Calculated properties

clean GaN(11-20) surface, neutral Mg atom on Ga's site, 1.14 nm² supercell / HSE06-D3(BJ)//r²SCAN+rVV10 (remark: r2SCAN+rVV10 missed its lab check; its electronic state is in doubt; may include the trapping of the dopant's carrier) / segregation energy from the fifth atomic layer to the top atomic layer (negative if favourable): -1.13 eV / segregation energy from the fifth atomic layer to the second atomic layer (negative if favourable): -0.58 eV / seg. energy (5th → 3rd atomic plane, negative if the 3rd is preferred): -0.14 eV / segregation energy from the fifth atomic layer to the fourth atomic layer (negative if favourable): -0.05 eV
Cu at the (20-21)[1-210] symmetric tilt grain boundary in hcp Ru, one solute atom per 0.72 nm² / DFT (PBEsol) (remark: only its sign in r2SCAN was checked against measurements) / Rice-Wang embrittlement energy per solute atom, signed negative for embrittlers and positive for cohesion enhancers, solute not redistributed after cleavage: -0.63 eV
bimolecular gas-phase exchange NbF5 + AlCl3 → NbClF4 + AlCl2F / collision-limit rate theory on ωB97M-V//ωB97X-D3(BJ) (remark: not checked against measurements; no saddle was found, and the real rate may be far lower; the pair may be trapped as a complex) / log10 of the upper-bound bimolecular rate constant in cm³/(molecule·s) at 100 °C (high-pressure limit): -10.0 / log10 of the upper-bound bimolecular rate constant in cm³/(molecule·s) at 200 °C (high-pressure limit): -9.8 / log10 of the upper-bound bimolecular rate constant in cm³/(molecule·s) at 300 °C (high-pressure limit): -9.7 / log10 of the upper-bound bimolecular rate constant in cm³/(molecule·s) at 400 °C (high-pressure limit): -9.7
Si2ON2 in Cmc21, interstitial B / hybrid DFT (HSE06) (remark: a lower state may be missing; the host's gap may be too narrow; this method missed its lab check) / acceptor ionization energy (0/-): 3.22 eV / (0/-) thermodynamic transition level below the conduction band edge: 3.37 eV / (-/2-) thermodynamic transition level above the valence band edge: 5.34 eV / (-/2-) thermodynamic transition level below the conduction band edge: 1.25 eV
gaseous SbHF⁺, singlet, cation of: fluorohydridoantimony / ωB97X-D3(BJ) / Sb–H distance: 1.707 Å / Sb–F distance: 1.850 Å / bond angle ∠(F–Sb–H): 93 degrees
AlMe3 adsorbed on α-cristobalite SiO2(101) with 4.9 single silanols per nm², coverage 0.61 per nm², intact / r²SCAN+rVV10 / net Bader charge of the adsorbate: 0.05 e / vacuum energy level shift on adsorption: 0.26 eV
Mo((CH3)3CN)2(N(CH3)2)2 adsorbed on Mo(321) precovered with 5.4 Al per nm², supercell area of 1.67 nm² / rev-vdW-DF2 / shortest molybdenum-molybdenum bond from adsorbate to surface: 2.69 Å / closest Mo(ads)–Al(surf) contact: 2.90 Å / closest N(ads)–Al(surf) contact: 1.94 Å / closest N(ads)–Mo(surf) contact: 2.07 Å / d_max(C-C) within the adsorbate: 1.56 Å / length of the longest Mo-N bond within the adsorbed species: 2.37 Å
gas-phase DEA channel Zn(NH2)2 + e⁻ → Zn(NH2)⁻ + NH2 / r²SCAN-D4//ωB97X-D3(BJ) (remark: not checked against measurements) / 0 K thermochemical limit for the reaction: 2.32 eV